First-principles data

When Ca4GeS5 (space group I4) is calculated with v2-sregTM, the hole mass (harmonic mean over directions) is 0.640 m_e.

When ordered Ba1.5Sr1.5OS2 (space group Cm, monoclinic) is calculated with DFT (PBEsol), the hole mass (harmonic mean over directions) is 0.679 m_e, the shear modulus (Hill average) is 21.79 GPa, the Young's modulus (Hill average) is 57.27 GPa, the highest zone-centre vibration of the computed cell is 321.1 cm⁻¹, the energy of mixing from Ba3OS2 and Sr3OS2 in the P-3m1 structure is 17.36 meV/atom and the Poisson's ratio (Hill average) is 0.314.

When F4Li2Zn (space group I4/mmm, tetragonal) is calculated with DFT (PBEsol), the hole mass (harmonic mean over directions) is 1.224 m_e.

We ran rVV10 on BiSbSe2Te (space group Cm, monoclinic) (remark: doubtful: the gap is so narrow that the bands may be inverted) and found that its hole mass (harmonic mean over directions) is 0.165 m_e.

When AsCsO3 (space group Pmmn, orthorhombic) is calculated with HLE16 (remark: doubtful), the hole mass (harmonic mean over directions) is 6.176 m_e.

When RuP4 (space group C2221) is calculated with OFR2, the hole mass (harmonic mean over directions) is 0.398 m_e.

When CuSiAsS (space group R3m) is calculated with TASK, the hole mass (harmonic mean over directions) is 0.472 m_e.

We ran TASK on ordered Mg0.4Zn0.6O (space group Imm2, orthorhombic) and found that its hole mass (harmonic mean over directions) is 1.260 m_e.

We ran GAM on PbGe2SSeTe (space group I4mm) and found that its hole mass (harmonic mean over directions) is 0.221 m_e.

When Cs5F4I (space group C2/m, monoclinic) is calculated with DFT (PBEsol) (remark: doubtful), the hole mass (harmonic mean over directions) is 1.290 m_e.

When ordered Ba0.5Sr0.5PbO3 (space group Imm2, orthorhombic) is calculated with DFT (PBEsol) (remark: doubtful), the hole mass (harmonic mean over directions) is 0.886 m_e.

We ran AK13 on Ag2CdO4Zr (space group I-4, tetragonal) (remark: doubtful) and found that its hole mass (harmonic mean over directions) is 3.009 m_e.